Simulation summary

r²SCAN run on single-layer NbOI₂-type TaOFCl in which Cl and F occupy alternate bridge sites and each short metal pair straddles a bridging Cl, optimized after seeding polar displacements (remark: the same calculation in r2SCAN+rVV10 missed its lab check; it has no polar well) finished: ferroelectric displacement of the metal cations along the M–O chain axis = 0.000 Å
r²SCAN run on monolayer NbOClI of NbOI₂ type, Cl-top and I-bottom, optimized after seeding polar displacements (remark: the same calculation in r2SCAN+rVV10 missed its lab check) finished: ferroelectric displacement of the metal cations along the M–O chain axis = 0.129 Å